Compound  Symmetry  System  Theory  Calculated smallest direct gap [eV]
(100)-oriented Ga3PAs2 surface  Imm2  8.0 Å thick layer  PBE0@PBE  2.686
Pt2Sn2S3Se5  Pm  ultrathin sheet, 1-layer slab  rVV10  1.383
(111)-oriented vacancy-ordered double perovskite cesium hexabromostannate surface  Fm-3m  6.2 Å thick layer  HSE06@PBE  2.892
InScN2  -  slab cut parallel to the (11-20) plane, ~7 Å thick, outermost Sc replaced by Ga  DFT-PBE  1.296
matlockite-type BaFCl  P4/nmm  -  DFT-r2SCAN  5.955
ZnMgSe2  -  slab cut parallel to the (11-20) plane, thickness t ≈ 8 Å  PBE+U  2.503
Sn2SSe  Pmc21  ultrathin sheet, N = 2 layers  HSE06@PBE  1.552
lithium thiophosphate  I-42m  -  PW91  2.865
(11-20)-oriented Al2NP surface  P3m1  6.9 Å thick layer  DFT-PBE  1.554
Ge2N2O  Imm2  -  DFT-PBE  2.844
(11-20)-oriented AgLiCl2 surface  R-3m  5.6 Å thick layer  DFT-PBE  2.300
(11-20)-oriented PtCs2C2 surface  P-3m1  5.6 Å thick layer  HSE06@PBE  1.982